Simulation summary

At the HSE06 level, a Mn-for-Si substitution in β-silicon carbide (net spin 2 μB at charge +1 and 3 μB at charge 0) (remark: the carrier changes its orbital on the way; from an extrapolated curve; such barriers missed their lab check, and real ones can be far lower) shows a classical electron-capture energy barrier from the crossing of the configuration-coordinate curves, initial charge +1 of 0.28 eV.

At the PBEsol ΔSCF on HSE06 geometries level, an O atom (bonded to 1 Si at 1.62 Å and 2 Hf at 2.08 to 2.52 Å; 2.8 Å from the defect's centre; 0.2 Å into the monoclinic HfO2 from the interface) at an O vacancy (charge -1; spin moment 1 μB; 0.6 Å into the amorphous SiO2 from the interface) in a stack of m-phase HfO2(001) on an amorphous SiO2 layer (remark: atoms' shifts narrowly missed their lab check; one small model of the interface; the mean of any spin-split line) shows an O 1s chemical shift relative to the same atom in the absence of the defect of -0.43 eV.

At the HSE06 level, a Cd-for-Ga substitution paired with a Ca-for-Ga substitution in alpha-gallium nitride (charge +1, spin 3/2, about C1 symmetry, nucleus: Ga with 4 N at 1.92 to 1.96 Å, 1.96 Å from the atom with the most spin, the higher in isotropic coupling's size of 2 such) (remark: a state with opposed spins is lower; the ground state is unsure; the isotropic part lacks core polarization) shows a gallium-69 contact hyperfine constant of -34.2 MHz and a Ga-69 dipolar hyperfine constant A_dip (A∥ = A_iso + 2A_dip) of 0.58 MHz.

According to transition-state theory with Eckart tunneling on CCSD(T)//ωB97X-D3(BJ), Al(CH3CH(CH3)O)(CH3)2(g) + CH3OH(g) → Al(CH3O)(CH3)2(g) + CH3CH(CH3)OH(g) (remark: the same calculation in ωB97M-V missed its lab check on rates; overstated, as the saddle lies below the reactants) has a log10 rate constant (cm3 molecule-1 s-1, 100 °C, high-P limit) of -9.7, a log10 rate constant (cm3 molecule-1 s-1, 200 °C, high-P limit) of -9.6, a log10 rate constant (cm3 molecule-1 s-1, 300 °C, high-P limit) of -10.0 and a log10 rate constant (cm3 molecule-1 s-1, 400 °C, high-P limit) of -10.7.

According to r2SCAN ΔSCF, the H interstitial paired with a Nb-for-Mo substitution in molybdenite (molybdenum disulphide) [P63/mmc, #194] (2H polytype, at the measured lattice, charge 0, atom: S with 2 Mo at 2.41 Å and 1 Nb at 2.43 Å, 2.4 Å from the defect) (remark: such values missed their lab check, which had only other elements) has a S 2p core-level shift relative to the perfect crystal of -0.29 eV, an initial-state term of ΔEB(S 2p) (defective minus perfect crystal) of -0.33 eV and a final-state contribution to the S 2p core-level shift relative to the perfect crystal of 0.04 eV.

According to harmonic transition-state theory on optB88-vdW//rev-vdW-DF2, Cl loss from Si2Cl6* to give SiCl2SiCl3* and Cl* on the Si-terminated (112) facet of tetragonal-phase MoSi2 already carrying 4.8 I adatoms per nm² (1.24 nm² cell) (remark: the same calculation in rev-vdW-DF2 missed its lab check on clean surfaces' barriers; the barrier may be too high, as the path starts above the reactants' lowest state; the surface itself rearranges; the layer rearranges into a higher form than its reference, and a lower one may exist; may be too fast, as any rise to the separated fragments isn't counted) has a decadic logarithm of the forward rate coefficient in s⁻¹ at 200 °C of -8.8, a decadic logarithm of the forward rate coefficient in s⁻¹ at 300 °C of -5.2, a decadic logarithm of the forward rate coefficient in s⁻¹ at 400 °C of -2.7 and a log10 of the reactive sticking coefficient at 300 °C, neglecting site blocking by the layer of -17.6.

According to ωB97M-V/SMD//B3LYP-D4, the second intermediate in the aqueous cleavage of the Si-Sb bond of SiF3-SbH2 (a cluster model of antimony-doped silicon) by water (3 further explicit waters, in pure water, associative path; at this point: with the bond broken and a new group on the center) has an IAO-derived charge of the silicon center of 2.12 e, an IAO charge on the leaving Sb of -0.46 e and a Wiberg index of the Si–O bond just formed of 0.84.

According to r2SCAN with a full core hole, an O atom (neighbours Ga at 1.83 Å (which has 4 O), Ga at 1.84 Å (4 O), In at 2.33 Å (4 O); 3.62 Å from the defect) at an O vacancy (charge 0; the missing O was bonded to 1 In, 1 Ga and 1 Zn; nearest metals Zn at 1.5 Å, In at 1.6 Å, Ga at 2.6 Å, Ga at 3.3 Å and In at 3.7 Å) in a-InGaZnO4 cooled at a rate of 3 × 10¹² K/s (1 eV broadening, energy scale calibrated to ZnO's measured peak) (remark: such values missed their lab check; a learned potential made the glass) has a leading-edge position of the O K-edge XAS at σ_abs = 0.25 Mb of 532.21 eV, an O K-edge XAS centroid (528–548 eV) of 538.75 eV, a photon energy of the 1st of 3 absorption maxima at the oxygen K edge of 534.8 eV, an energy position of oxygen K-edge XANES peak 2 of 3 of 537.8 eV and an energy of the 3rd of 3 absorption maxima at the oxygen K edge of 543.3 eV.

At the B3LYP-D4/C-PCM level, the SnO2 cluster model Sn(OH)3-OSn(OH)3 in the intermediate state of its Sn–O bond-breaking reaction with F⁻ in water (4 further explicit waters, etchant at 1 mol/L, a path on which the metal first binds the new group; at this point: with the bond whole and a new group other than water on the metal) shows a Sn–O distance to the leaving group of 2.123 angstrom, a tin–fluorine distance in the new bond of 2.051 angstrom and an angle between the newly formed bond and the leaving-group bond of 84 deg.

According to ωB97M-V/SMD//B3LYP-D4, the aqueous reaction HCl + Hf(OH)3(OHfF3) → HfF3Cl + Hf(OH)4 (undissociated molecules at 1 mol/L in pure water, no explicit solvent) (remark: checked against only a few measurements) has a G(products) − G(reactants) at 25 °C of -3.2 kJ/mol and an electronic reaction energy of 3.5 kJ/mol.

According to HSE06 on r2SCAN geometries, an O atom (bonded to 3 In and 1 Ga; 3.93 Å from the defect) at interstitial H (charge +1; as a hydroxyl; nearest metals In at 2.5 Å, Ga at 2.5 Å, Ga at 2.7 Å, Ga at 3.1 Å and Ga at 3.1 Å) in amorphous In-Ga oxide (In:Ga = 1:1) (remark: such values missed their lab check; a learned potential made the glass; includes a lasting rearrangement of the glass) has a ¹⁷O quadrupole coupling constant (C_Q) of -1.85 MHz.

At the HSE06 level, a vacant O site near the interface of orthorhombic-phase Hf0.5Zr0.5O2(100) on amorphous Al2O3 (5.9 Å into the orthorhombic Hf0.5Zr0.5O2 from interface 1, at a site bonded to 1 Hf + 2 Zr) (remark: one site in one model) shows a total spin moment in charge state 0 of 0.00 Bohr magnetons and a shortest Hf-Zr distance across the vacancy in charge state 0 of 3.43 angstrom.